According to DFT (r2SCAN), Sc2BiAsO6 (R3m) (remark: without LO-TO splitting) has an ω_max(Γ) of 751 cm^-1. At the LDA (VWN) level, Ti₂VSi₂ (#127) (ε_[110] = -0.5%, uniaxial) shows an electronic density of states near the Fermi level (within about 0.2 eV) of 0.558 states/eV per atom. At the MS0 level, RbGaGeBr₆ (#149) shows a calculated band gap of 2.33 eV. According to OFR2, LaCuO3 (R-3c) (+2.4% uniaxial strain along [11-20], other dimensions held) has an electronic density of states near the Fermi level (within about 0.2 eV) of 0.279 states/eV per atom.